Simulation summary

## IrAg2CuAl4 (space group P3m1)
DFT (r2SCAN) results
theoretical band gap: 0.00 eV

## V₃B₃C (001) surface (space group Cmcm, #63), 4.4 Å thick
HSEsol results
theoretical band gap: 0.00 eV

## YPd₃Au₄ (space group I4/mmm, #139)
HSE12 results
theoretical band gap: 0.00 eV

## K₂NiO₂, slab model of the (110) surface, film thickness ~11 Å
N12-SX results
theoretical band gap: 3.79 eV

## BiSb₅SeTe₈ (space group Cm, #8), ultrathin sheet, 2-layer slab
r2SCAN+rVV10 results
theoretical band gap: 0.61 eV

## Sr₂Ag₂In (010) surface (space group C2/c, #15), 12.2 Å thick
hybrid DFT (HSE06) results
theoretical band gap: 0.00 eV

## MgC₂, slab model of the (110) surface, film thickness ~14 Å
hybrid DFT (HSE06) results
theoretical band gap: 3.57 eV

## ZnB2C8N8 (space group P-3m1), sheet, 1 layer
rev-vdW-DF2 results
theoretical band gap: 5.17 eV